compound, symmetry, case, method, result
W₂B, I4/mcm, "substitutional oxygen impurity at the boron site (O_B), 25% O", vdW-DF-cx, DOS near E_F (about ±0.4 eV) 0.523 states/eV per atom
Mo3VTe8, Pmm2, -, HSE06, DOS near E_F (about ±0.4 eV) 0.226 states/eV per atom; spin polarization ratio near the Fermi energy -13.84 %; maximum local spin moment 1.691 μB